Mn₃GeO₆ in No. 146, transition: Curie by HSE06 fit to orders, Monte Carlo -> T_C (HSE06, energy mapping) 133 K